First-principles data

## α-GeTe (space group R3m)
DFT (LDA) results
remark: doubtful: the k-points may have missed a band edge, or a crossing of bands
calculated E_gap: 0.53 eV
experiment: optical gap = 0.8 eV (crystalline, approximate absorption edge, probably Burstein-shifted above the true gap)

## rock-salt ZnTe
PBE+D3(BJ) results
calculated E_gap: 0.00 eV
experiment: ZnTe (zincblende, F-43m): band gap = 2.3 eV